DFT results

Within transition-state theory on ωB97M-V//r2SCAN+rVV10, the reaction C6H15OSi* + H2O → C6H16OSi + OH* at a full inhibitor layer of butyl(dimethylamino)dimethylsilane (bound by SiMe2(nBu)(NMe2) + H* → SiC6H15* + C2H7N; 2.5 per nm²) on amorphous HfO2 with 6.7 OH per nm² (1.19 nm² cell, gas at 10 Pa) (remark: r2SCAN+rVV10 missed its lab check on layers' densities and losses; crowded by its periodic images; one patch of a glass that a learned potential made) is found to have a kB T² d ln k/dT for the reaction from the adsorbed state at 250 °C of 0.73 eV, a log10(k/s⁻¹) from the adsorbed state at 250 °C of 6.1 and a base-10 logarithm of the reactive sticking coefficient, 250 °C of -4.9.